DFT results

K4Cu2PSb [Amm2]; hybrid DFT (HSE06); theoretical smallest direct gap: 1.961 eV
Cs4HfO4 [C2/m]; DFT (r2SCAN); formation energy: -1.88 eV/atom
Ti3O [R32]; DFT (PBEsol); density of states within about 0.4 eV of the Fermi level: 0.726 states/eV per atom
Ga2Al3N3P2 [R3m]; hybrid DFT (HSE06) (remark: doubtful: it includes the strain energy of another functional's geometry); formation energy: -0.64 eV/atom
MnGa2SbO8 [Cmmm], at 20 GPa; v2-sregTM; magnetic moment: 0.17 μB/atom
TiIr2Ga [I4/mmm], -1% [001] uniaxial strain; DFT (r2SCAN); volume: 14.3 Å³/atom
CaIn2BaCl6 [R3]; r²SCAN0; theoretical smallest direct gap: 5.539 eV
TaTi3V6W2 [R3m]; hybrid DFT (HSE06); theoretical band gap: 0.00 eV
MoReTe4 [P2_1/m]; rev-vdW-DF2; volume: 25.6 Å³/atom
TlCrO2Cl2 [Pmm2], AFM stacking of FM (001) layers; r²SCAN+rVV10; largest spin moment on one atom: 2.622 μB; energy relative to the ferromagnetic start: -0.11 meV per Cr atom
Mg2CuGaSe4 [I-4]; r²SCAN+D3(BJ); formation energy: -0.99 eV/atom
C6H14N2O10 [P-1]; r²SCAN+D3(BJ) (remark: doubtful); electron effective mass: 5.04 m_e
UCdO4 [Cmmm], +2.4% [001] uniaxial strain; DFT (r2SCAN); longest distance from U to its first shell of neighbours: 2.201 Å; mean transverse strain: -0.997 %
HgCuO [P2_1/m]; hybrid DFT (HSE06); theoretical band gap: 0.83 eV
Sc3ZrPd2 [P4/mmm]; SOGGA11; density of states within about 0.2 eV of the Fermi level: 0.985 states/eV per atom
CuSn3O4 [P4mm], (001)-plane biaxial strain: +1%; r²SCAN+rVV10; density of states within about 0.4 eV of the Fermi level: 0.202 states/eV per atom; energy relative to the unstrained cell: 2.054 meV/atom; mean in-plane stress, positive in tension: 2.132 GPa
TiMo7 [Cmmm]; EAM (force field); volume: 15.8 Å³/atom
Cs3NaPd2H4 [Amm2]; DFT (PBEsol); density: 4.431 g/cm³; mean distance to the nearest neighbour: 2.193 Å; lattice constant a: 5.930 Å; lattice constant b: 5.920 Å; lattice constant c: 13.63 Å; mean distance from the Na site to its 5 nearest neighbours: 3.047 Å
silicon dioxide [Fd-3m]; DFT (PBEsol) (remark: doubtful); hole mass (harmonic mean over directions): 1.544 m_e
BaAgPO4 [P-42c]; DFT (r2SCAN); formation energy: -2.28 eV/atom
NbCo6Ti5 [Cmmm]; DFT (PBEsol); density: 7.335 g/cm³; mean distance to the nearest neighbour: 2.535 Å; lattice constant a: 4.169 Å; lattice constant b: 12.54 Å; lattice constant c: 5.942 Å; mean distance from the Ti site to its first shell of neighbours: 2.647 Å
ScNi3Ga2 [P6_3/mmc], -1% [0001] uniaxial strain; PET-OMat-S (machine-learned potential); volume: 13.7 Å³/atom
CsB3S5 [P1], -1.5% [100] uniaxial strain; MACE-MPA-0 (machine-learned potential); volume: 24.3 Å³/atom
Mg2MnWO6 [P2_1/c], ferromagnetic configuration; hybrid DFT (HSE06); largest spin moment on one atom: 4.525 μB
V2MoO6 [P-31m]; HSE03; volume: 10.1 Å³/atom
K3Rb3H4F2 [C2]; SevenNet-0 (machine-learned potential) (remark: without LO-TO splitting); highest zone-center phonon: 622 cm-1
Cu3CS4 [I-42m], +1% [001] uniaxial strain; DFT (r2SCAN); volume: 15.4 Å³/atom
hafnium triselenide [P2_1/m], (001)-plane biaxial strain: -2%; rev-vdW-DF2; volume: 22.6 Å³/atom
MnPdPtO6 [P-31c]; r²SCAN+rVV10; magnetic moment: 0.33 μB/atom
CsPrCdSe3 [Cmcm]; DFT (PBEsol); formation energy: -1.34 eV/atom
MnCrF6 [R-3]; r²SCAN+rVV10; volume: 11.4 Å³/atom
LaSmRh4Si4 [Cmmm], +1% biaxial strain in the (010) plane; PBEsol+DMFT; mass enhancement of the quasiparticles: 1.045